First-principles data

vdW-DF2 gives ordered Hf0.5Zr0.5S1.5Te0.5 (space group P3m1) a volume of 27.2 Å³/atom. WC gives the scandium hafnium titanium oxide ScHfTi2O4 (space group P2/m) a near-Fermi-level density of states (DOS, window half-width ≈ 0.2 eV) of 0.541 states/eV per atom. SevenNet-l3i5 (machine-learned potential) predicts that NiCuGaAl intermetallic (space group F-43m) has a C11 of 135.2 GPa, a C12 of 140.7 GPa and a C44 of 51.19 GPa. DFT (PBEsol) gives the hafnium platinum silicide HfPtSi (space group F-43m) (at 5 GPa) (remark: without LO-TO splitting) a highest phonon wavenumber at q = 0 (without LO–TO splitting) of 278 1/cm.